Simulation summary

a-SiO2 with a surface OH coverage of 4.1 per nm², reaction [C2H3O2]* + Ru(EtCp)2 → EtCp* + [C2H3O2]Ru(EtCp) (Ru(EtCp)2 = bis(ethylcyclopentadienyl)ruthenium) at a full inhibitor layer of acetic acid (bound by AcOH + OH* → C2H3O2* + H2O; 3.4 per nm²), less one molecule per cell,, surface cell area 1.45 nm² by rev-vdW-DF2//r2SCAN+rVV10 (remark: not checked against measurements; from a constrained structure, not a true saddle; one patch of a glass that a learned potential made; the slab has a lower form) => transition-state energy referenced to the reactants at infinite separation 2.23 eV, surface reaction barrier starting from the adsorbed state 2.92 eV